{"compound": "β-RbSiH₃(010) surface", "system": "slab thickness = 13.4 Å", "method": "PET-OMAD-S (machine-learned potential)", "surface energy σ [J/m2]": 0.2}
{"compound": "AuNiLa₂Mg₄(010) surface", "space_group": "Amm2, #38", "system": "slab thickness = 11.0 Å", "method": "DFT-PBEsol", "surface energy σ [J/m2]": 1.0}
{"compound": "HfIn₂SiO₇(010) surface", "space_group": "Cm, #8", "system": "slab thickness = 4.4 Å", "method": "DFT-PBEsol", "surface energy σ [J/m2]": 1.1}
{"compound": "Hf4RuRh3", "space_group": "I4/mmm", "system": "(100) surface, 11.3 Å film", "method": "HISS", "remark": "doubtful: it includes the strain energy of another functional's geometry", "surface energy σ [J/m2]": 1.7}
{"compound": "Ga₃FeNb₂(101̄0) surface", "space_group": "P6₃/mmc, #194", "system": "slab thickness = 13.1 Å", "method": "DFT-PBEsol", "surface energy σ [J/m2]": 1.8}
{"compound": "Bi₆Ca₈Sr(0001) surface", "space_group": "R3̄, #148", "system": "slab thickness = 14.5 Å", "method": "HISS+SOC", "remark": "doubtful: it includes the strain energy of another functional's geometry", "surface energy σ [J/m2]": 0.4}
{"compound": "Zn₂Ir₃Y₃Mg(010) surface", "space_group": "Amm2, #38", "system": "slab thickness = 18.3 Å", "method": "DFT-PBEsol", "surface energy σ [J/m2]": 1.6}
{"compound": "Au₂InSb(100) surface", "space_group": "Pmmn, #59", "system": "slab thickness = 6.6 Å", "method": "r2SCAN+rVV10", "remark": "doubtful: it includes the strain energy of another functional's geometry", "surface energy σ [J/m2]": 0.9}
{"compound": "Ga₂In₂STe₃(112̄0) surface", "space_group": "R3m, #160", "system": "slab thickness = 4.1 Å", "method": "DFT-PBEsol", "surface energy σ [J/m2]": 0.2}
{"compound": "Sc4RhGa3", "space_group": "P4/mmm", "system": "(110) surface, 9.3 Å film", "method": "r2SCAN+SOC", "remark": "doubtful: it includes the strain energy of another functional's geometry", "surface energy σ [J/m2]": 1.3}
{"compound": "SnScY(101) surface", "space_group": "P4/nmm, #129", "system": "slab thickness = 7.7 Å", "method": "r2SCAN+rVV10", "remark": "doubtful: it includes the strain energy of another functional's geometry", "surface energy σ [J/m2]": 1.6}
{"compound": "SrB₂C₂(101) surface", "space_group": "I4/mcm, #140", "system": "slab thickness = 8.9 Å", "method": "HISS", "remark": "doubtful: it includes the strain energy of another functional's geometry", "surface energy σ [J/m2]": 1.3}